With PBEsol, we obtain for tetragonal Ti4AgAl5 (P4/mmm, No. 123) (uniaxial ε_[001] = +2.4%, ε⊥ = 0) a R at 589 nm of 52.33 %, an index of refraction at 589 nm of 3.302, a k at 589 nm of 3.033, an index of refraction at 193 nm of 1.171 and a k at 193 nm of 2.585.
With PBEsol, we obtain for orthorhombic In3Ga3PSb5 (Pmm2, No. 25) a R at 589 nm of 75.97 %, an index of refraction at 589 nm of 2.771, a k at 589 nm of 5.648 and a k at 193 nm of 2.358.